First-principles data

Task: estimate the HSE06 hybrid DFT result for the neutral point defect Va_Au (site 2 of 5) in AgAu7In6Sn2 (Pmm2) (cell size N_atoms = 32).
Answer: density of states within about 0.4 eV of the Fermi level 0.286 states/eV per atom

Q: What does PBEsol+D3(BJ) give for the neutral point defect Ag_Cu (8-fold site) in AgAlCu2 (P4mm) (cell size N_atoms = 32)?
A: The density of states within about 0.4 eV of the Fermi level is 0.266 states/eV per atom.

Task: estimate the mBEEF result for the point defect F_N (site 1 of 2) in CN3Ti4 (Cmmm) (doped with 16.7% fluorine).
Answer: density of states within about 0.4 eV of the Fermi level 0.319 states/eV per atom

Task: estimate the HSE06 hybrid DFT result for CaGe2PdRu (I-4m2).
Answer: density of states within about 0.4 eV of the Fermi level 0.270 states/eV per atom

Q: What does HSE03 give for the point defect P_Sb in BiSbSc2 (P63/mmc) (doped with 25% phosphorus)?
A: The density of states within about 0.4 eV of the Fermi level is 0.196 states/eV per atom.

Q: What does MS1 give for La substituting for Y in ThSi2-type YSi2 (I41/amd) (1 in 10)?
A: The density of states within about 0.4 eV of the Fermi level is 0.449 states/eV per atom.

Task: estimate the GGA-PBEsol result for Cu3SbTe4 (I-42m).
Answer: density of states within about 0.4 eV of the Fermi level 0.397 states/eV per atom

Q: What does HSEsol give for Cu2PtRh (P4/mmm)?
A: The density of states within about 0.4 eV of the Fermi level is 0.891 states/eV per atom.